ZrIBr2 in Ama2, point defect Te(I), 1 in 8 | HSE06+D3(BJ) (remark: doubtful: the cells may differ in a second way, such as a distortion that only some of them made, so their differences needn't come from the stated change) | energy of substitution 0.7 eV
Hf2NbS3Te3 in P3m1, Bi substituting for Te (site 2 of 3), 1 in 12 | LDA (remark: doubtful: it includes the strain energy of another functional's geometry) | energy of substitution 1.0 eV
stannite SnHgCu2Se4, point defect Pt(Cu), 1 in 8 | r2SCAN+D3(BJ)-ATM+SOC | energy of substitution 1.4 eV
ZnO2 in Pa-3, Li substituting for Zn, 1 in 16 | HSE06 (remark: doubtful: it includes the strain energy of another functional's geometry) | energy of substitution 0.5 eV
α-GaAgO2, point defect Sb(Ga), 1 in 7 | SG4 | energy of substitution 2.7 eV
Si4CGe3 in I-42m, B substituting for C, 1 in 8 | MS0 (remark: doubtful: it includes the strain energy of another functional's geometry) | energy of substitution 0.1 eV
chalcopyrite CdSiAs2 in I-42d, Cl substituting for As, 1 in 16 | r2SCAN+D4 | energy of substitution 0.5 eV
Al6IrLa in P4/mmm, point defect Ba(La), 1 in 4 | PET-OMAD-S (machine-learned potential) | energy of substitution 0.6 eV
ZnNiIrTa in I-4m2, point defect Fe(Ir), 1 in 8 | r2SCAN+rVV10 (remark: doubtful: it includes the strain energy of another functional's geometry) | energy of substitution 1.7 eV
Al2Zr5Sb in Fmmm, point defect Bi(Sb), 1 in 4 | LAK (remark: doubtful: it includes the strain energy of another functional's geometry) | energy of substitution 1.1 eV
AgPdSr2 in P4/mmm, point defect Mg(Sr), 1 in 16 | r2SCAN | energy of substitution 0.4 eV
Sc2BaS3 in P-3m1, point defect In(Sc), 1 in 8 | PBEsol | energy of substitution 3.8 eV
Hf2NaN3 in P-3m1, point defect Sr(Na), 1 in 4 | PBEsol | energy of substitution -0.8 eV
Sn2La6Te3S in P-1, point defect K(La) (next to 2 S, 1 Sn and 3 Te), 1 in 18 | PET-MAD-S 1.6 (machine-learned potential) | energy of substitution 0.9 eV
VAg3Te4 in P-43m, point defect As(Te), 1 in 16 | PET-MAD-S 1.6+D3(BJ) (machine-learned potential) | energy of substitution 0.7 eV
Ag2AsS3 in Cm, point defect Cl(S) (next to 2 Ag and 2 As), 1 in 15 | r2SCAN | energy of substitution -1.3 eV
GaRhLa in P4/nmm, point defect Zn(Ga), 1 in 8 | PET-OMAD-S (machine-learned potential) | energy of substitution 0.7 eV
HfGe2 in C2/c, Ta substituting for Hf, 1 in 10 | PBEsol | energy of substitution 1.4 eV
VLaOSe2 in C2/m, point defect Sn(V) (12-fold site), 1 in 6 | PBEsol | energy of substitution 1.6 eV
Cu2ZnGeTe4 in I-42m, Pb substituting for Ge, 1 in 4 | LDA | energy of substitution 0.0 eV
AuInSn in F-43m, Ga substituting for In, 1 in 8 | PET-OMat-S (machine-learned potential) | energy of substitution 0.1 eV
Al in P4132, point defect Ge(Al) (site 1 of 2), 1 in 40 | r2SCAN | energy of substitution 0.5 eV
GaTi2C MAX phase, point defect Cu(Ti), 1 in 16 | HSE06 | energy of substitution 4.0 eV
In2Pt3 in P63/mmc, point defect Ge(In) (site 1 of 3), 1 in 16 | optB88-vdW (remark: doubtful: it includes the strain energy of another functional's geometry) | energy of substitution 0.5 eV
FeSi in Pm-3m, point defect Sb(Si), 1 in 16 | HSE06 | energy of substitution 4.5 eV
β-Ge3N4 in P63/m, Ni substituting for Ge, 1 in 18 | MACE-MPA-0 (machine-learned potential) | energy of substitution 3.6 eV
ZnMoTa2 in P4/mmm, point defect Ga(Zn), 1 in 8 | PBEsol | energy of substitution -0.5 eV
Pb4S2SeTe in P-1, Bi substituting for Te, 1 in 4 | PET-MAD-S 1.6 (machine-learned potential) | energy of substitution 1.5 eV
Pd4BaB in Pnma, point defect Pt(Pd) (11-fold site), 1 in 16 | PET-OMat-S (machine-learned potential) | energy of substitution -0.2 eV
beta-B3Si, point defect Co(B) (site 4 of 4), 1 in 48 | PET-OMat-S (machine-learned potential) | energy of substitution 2.1 eV
Sn3TiSSe7 in Pm, point defect Sb(Se) (site 3 of 7), 1 in 14 | rVV10 (remark: doubtful: a label or description may not fit the structure that was computed) | energy of substitution 0.4 eV
NbAs2 in C2/m, point defect Cu(As) (8-fold site), 1 in 24 | TM (remark: doubtful: it includes the strain energy of another functional's geometry) | energy of substitution 2.8 eV